RPBE on rescaled r²SCAN geometries run on Ru (P63/mmc), free-standing 1.17 nm thick (10-10) film, 10 atomic layers, both faces Ru-terminated and cut 0.78 Å above the next layer (remark: this method missed its lab check on elements' work functions) finished: work function = 4.61 eV
r²SCAN+rVV10 run on bare Mo(110) surface, inhibitor layer of 1,3-dimethylimidazol-2-ylidene (bound by IMe → C5H7N2* + ½ H2), 1.54 nm² slab cell, inhibitor loading 0.7 molecules/nm² finished: work function = 3.94 eV